Computed values

* LiI3O8 (space group P-4): GGA-PBE c11 27.99 GPa, c12 26.29 GPa, c13 10.54 GPa, c33 34.74 GPa, c44 9.05 GPa, highest zone-center phonon frequency of the computed cell 775.6 cm^-1
* IrPt2Ni5Si4 (space group P3m1): SevenNet-0 (machine-learned potential) c11 215.2 GPa, c12 292.6 GPa, c13 164.9 GPa, c33 157.0 GPa, c44 10.91 GPa
* CoCu (space group P-6m2): GGA-PBEsol c11 326.4 GPa, c12 178.5 GPa, c13 104.3 GPa, c33 334.9 GPa, c44 53.75 GPa
* Ga2Al2SbAs3 (space group R3m): GGA-PBE (remark: doubtful: the cell is unstable against strain in DFT) c11 79.11 GPa, c12 67.94 GPa, c13 27.11 GPa, c33 115.8 GPa, c44 30.69 GPa, G_VRH 21.70 GPa
* B2 MgAu (space group Pm-3m): EAM (force field) c11 86.19 GPa, c12 103.2 GPa, c44 65.94 GPa
* VNiSi (space group F-43m): GGA-PBEsol c11 268.9 GPa, c12 141.3 GPa, c44 92.66 GPa
* BaCeO2F2 (space group R3m): SevenNet-l3i5 (machine-learned potential) c11 91.38 GPa, c12 99.94 GPa, c13 57.67 GPa, c33 122.2 GPa, c44 42.55 GPa
* PbSnSTe (space group R3m): GGA-PBE (remark: doubtful: the cell is unstable against strain in DFT) c11 64.17 GPa, c12 29.84 GPa, c13 22.25 GPa, c33 39.76 GPa, c44 -5.95 GPa
* CoCuAl (space group F-43m): GGA-PBE (remark: doubtful) c11 116.1 GPa, Voigt-Reuss-Hill Poisson ratio ν_VRH 0.484, longitudinal sound velocity v_l (polycrystalline) 4.450 km s⁻¹, Θ_D (elastic) 109.4 K
* CoCu2 (space group I4/mmm): GGA-PBE c11 267.0 GPa, c12 74.91 GPa, c13 124.6 GPa, c33 197.4 GPa, c44 88.20 GPa, Voigt-Reuss-Hill Poisson ratio ν_VRH 0.340
* RuCuAl4 (space group I422): GGA-PBEsol (remark: doubtful: the cell is unstable against strain in DFT) c11 138.3 GPa, c12 155.4 GPa, c13 63.37 GPa, c33 177.3 GPa, c44 41.38 GPa
* AgCu2Sn (space group P-6m2): PET-OMAD-S (machine-learned potential) c11 95.19 GPa, c12 106.6 GPa, c13 74.95 GPa, c33 143.5 GPa, c44 33.37 GPa
* Pb2TiSnO6 (space group Fm-3m): PBE+U c11 266.1 GPa, c12 104.2 GPa, c44 -8.41 GPa, highest zone-center phonon frequency of the computed cell 767.2 cm^-1
* GeO (space group P4/nmm): r2SCAN+rVV10 c11 134.8 GPa, c12 144.7 GPa, c13 9.00 GPa, c33 54.64 GPa, c44 45.73 GPa
* LiBiO3 (space group R-3): MACE-MPA-0 (machine-learned potential) c11 149.6 GPa, c12 69.46 GPa, c13 13.41 GPa, c33 71.79 GPa, c44 0.68 GPa, highest zone-center phonon frequency of the computed cell 557.8 cm^-1
* Cs3CuS (space group P63/mmc): SevenNet-l3i5 (machine-learned potential) c11 18.08 GPa, c12 18.21 GPa, c13 19.34 GPa, c33 42.46 GPa, c44 2.53 GPa, highest zone-center phonon frequency of the computed cell 210.0 cm^-1
* CdSn2Cl6 (space group P-31m): PET-OMat-S (machine-learned potential) c11 38.44 GPa, c12 38.66 GPa, c13 27.28 GPa, c33 38.90 GPa, c44 -5.72 GPa
* Bi3GaBr3 (space group Pm-3m): PET-OMAD-S (machine-learned potential) c11 77.04 GPa, c12 21.54 GPa, c44 -0.88 GPa, highest zone-center phonon frequency of the computed cell 130.2 cm^-1
* CsTi2CP (space group P4mm): r²SCAN (remark: doubtful) c11 127.9 GPa, c12 61.05 GPa, c13 14.78 GPa, c33 63.56 GPa, c44 -0.56 GPa
* AuCoAs2 (space group P-3m1): SevenNet-l3i5 (machine-learned potential) c11 136.2 GPa, c12 106.8 GPa, c13 69.58 GPa, c33 248.6 GPa, c44 -4.11 GPa
* CuZnH3 (space group Pm-3m): PET-OMat-S (machine-learned potential) c11 73.77 GPa, c12 70.52 GPa, c44 -36.50 GPa
* AgCuAl3 (space group P3m1): EAM (force field) c11 54.68 GPa, c12 94.16 GPa, c13 60.43 GPa, c33 121.5 GPa, c44 5.30 GPa
* CeOS (space group P3m1): MACE-MPA-0+D3(BJ) (machine-learned potential) c11 130.4 GPa, c12 48.24 GPa, c13 22.17 GPa, c33 66.44 GPa, c44 -6.48 GPa
* MnFeNi (space group I4mm): GGA-PBE (remark: not the ground state) c11 394.0 GPa, c12 56.51 GPa, c13 138.7 GPa, c33 296.6 GPa, c44 89.88 GPa